Calculated properties

Q: What does r2SCAN give for monoclinic Rh2Ru4TaW in No. 12?
A: The mean distance d_avg of the 12 nearest atoms from the Rh site is 2.722 Å.